1. AlAsGaN [#31]: PBEsol+D4 density of states within about 0.2 eV of the Fermi level 0.101 states/eV per atom
2. ordered In0.5Ga0.5 [#123], keeping the InSn lattice: DFT-r2SCAN density of states within about 0.2 eV of the Fermi level 0.456 states/eV per atom